SrGeOSe2 (P212121) by SevenNet-l3i5+D3(BJ) (machine-learned potential) -> lowest optical phonon frequency at Γ (imaginary shown as negative) 24.93 cm-1
V2MoGe6(0 0 1) slab (C222), film 13.2 angstroms in thickness by PBEsol+DMFT -> largest long-lived d-shell local moment in the paramagnetic state 1.440 μ_B, largest instantaneous d-shell magnetic moment 2.352 μ_B, m*/m_band 1.844
FePt4Pd4(1 0 0) slab (I4/mmm), film 8.2 angstroms in thickness by HSE06 -> density of states within about 0.2 eV of the Fermi energy 0.390 states/eV per atom, spin polarization near EF -42.88 %, largest single-site spin moment (m_max) 3.830 μ_B
ZnCd2Hg4STe6 (Cm) by PET-MAD-S 1.6 (machine-learned potential) -> transverse acoustic velocity vT in polycrystalline form 1.466 km/s, Debye temperature (elastic) 153.1 K